Computed values

crystal & space group & system & functional & remark & result \\
\hline
tetragonal AlScN2 & P-4m2 & ε_biax = +2% in the (110) plane, all other strains zero & DD-RSH-CAM & - & calculated band gap 3.93 eV \\
rhombohedral Al2NP & R3m & - & rev-vdW-DF2 & - & mean atomic volume 15.3 A^3/atom \\
LaPdAuZn & R3m & - & GGA-PBEsol & - & bulk modulus K 91 GPa \\
orthorhombic MoWO4 & Cmmm & -2.25% axial strain in the [001] direction & r2SCAN meta-GGA & - & unit-cell parameter a 7.005 Å; b lattice parameter 7.034 Å; c-axis length 2.634 Å; D_calc 8.796 g/cm3; mean nearest-neighbor separation 1.963 Å; shortest O–X distance (X in the first shell) 1.943 Å \\
rhombohedral Mo2Ti3Si2C7 & R3m & - & SevenNet-0 (machine-learned potential) & without LO-TO splitting & highest optical phonon frequency at Γ 776 cm^-1 \\
orthorhombic VTaSi & Imma & - & MACE-MPA-0 (machine-learned potential) & - & isotropic shear modulus μ (Hill approximation) 103.8 GPa; VRH Young's modulus 267.4 GPa; ν_VRH 0.289; longitudinal sound speed in the polycrystalline material 5.948 km s⁻¹; polycrystalline transverse sound velocity 3.242 km s⁻¹; θ_D from the mean sound velocity 440.7 K \\
rhombohedral Zn4S3Te & R3m & -3% axial strain in the [0001] direction & r2SCAN meta-GGA & - & lowest ω_opt(Γ) (< 0 if imaginary) 40.58 cm^-1 \\
rhombohedral NbCsO3 & R3m & - & vdW-DF2 & - & formation energy per atom -2.73 eV atom⁻¹ \\